r2SCAN meta-GGA gives Ca2Ir2AlSn3 in Cm a formation energy from the elements of -0.67 eV atom⁻¹. r2SCAN meta-GGA predicts that ordered CoIn0.2Ga0.8 in P4/mmm has a formation energy from the elements of -0.10 eV atom⁻¹. r2SCAN meta-GGA gives Ba3Pt8Sn in R3m a formation energy from the elements of -0.69 eV atom⁻¹. r2SCAN meta-GGA predicts that Na5UO6 in C2/m has a formation energy from the elements of -2.26 eV atom⁻¹. r2SCAN meta-GGA predicts that PtCu2Ag in Cmmm has a formation energy from the elements of -0.08 eV atom⁻¹. r2SCAN meta-GGA predicts that PdCu4Ga in P-3m1 has a formation energy from the elements of -0.14 eV atom⁻¹. r²SCAN+U+rVV10 gives RbTlNiBr4 in P21/m a formation energy from the elements of -1.08 eV atom⁻¹. r²SCAN+U predicts that Y2Co2O7 in R-3 has a formation energy from the elements of -2.31 eV atom⁻¹. r2SCAN meta-GGA gives Pd9Al2Sn in P4/mmm a formation energy from the elements of -0.56 eV atom⁻¹. r2SCAN meta-GGA predicts that Zr2Ti3Ga4 in P21/c has a formation energy from the elements of -0.62 eV atom⁻¹. r2SCAN meta-GGA gives K4SnO3 in Pbca a formation energy from the elements of -1.48 eV atom⁻¹. r2SCAN meta-GGA gives Y2Zr3Rh4 in P21/c a formation energy from the elements of -0.79 eV atom⁻¹. r²SCAN+rVV10 gives Eu3Si2As4 in P21/c a formation energy from the elements of -1.02 eV atom⁻¹. r²SCAN+rVV10 gives CaLaTe2 in R-3m a formation energy from the elements of -1.84 eV atom⁻¹. r²SCAN+rVV10 gives CaGaSb in Cmcm a formation energy from the elements of -0.79 eV atom⁻¹. r2SCAN meta-GGA predicts that Co2ZnGa in P4/mmm has a formation energy from the elements of -0.07 eV atom⁻¹.